- gaseous VCp(OH), name: (cyclopentadienyl)(hydroxo)vanadium: ωB97M-V//ωB97X-D3(BJ) 2S+1 (ground state) 4
- gaseous Co(NH2)(cod)⁺, cation of: amido(1,5-cyclooctadiene)cobalt: ωB97M-V//ωB97X-D3(BJ) 2S+1 (ground state) 4
- gaseous W(SiBrF2)Br4: ωB97M-V//ωB97X-D3(BJ) multiplicity of the electronic ground state 2
- gaseous CoCp(CO)(thf)⁺, cation of: carbonyl(cyclopentadienyl)(tetrahydrofuran)cobalt: ωB97M-V//ωB97X-D3(BJ) 2S+1 (ground state) 2
- gaseous PtMe3(NH2)⁻, anion of: amidotrimethylplatinum: ωB97M-V//ωB97X-D3(BJ) 2S+1 (ground state) 2
- gaseous ReCl4I: ωB97M-V//ωB97X-D3(BJ) multiplicity of the electronic ground state 3
- gaseous Cu(N(CH3)2)(dmap), dmap: 1-dimethylamino-2-propoxide: ωB97M-V//ωB97X-D3(BJ) multiplicity of the electronic ground state 2
- gaseous Ru(SiCl2F)F4: ωB97M-V//ωB97X-D3(BJ) (remark: a species has a lower, rearranged form) multiplicity of the electronic ground state 4